DFT results

crystal & system & functional & remark & I-Sb bond distance [Å] & vertical offset Δz from the highest non-H atom of the pre-adsorption surface [Å] \\
\hline
α-cristobalite SiO2(101) with 4.9 single silanols per nm² & I atom (in I2Sb; bonded to Sb; one of 2 alike) of the adsorbed product of the step O-H* + SbI3 → O-SbI2* + HI, coverage 0.61 per nm² & r2SCAN+rVV10 & the product may have lower forms & 2.74 & 2.2 \\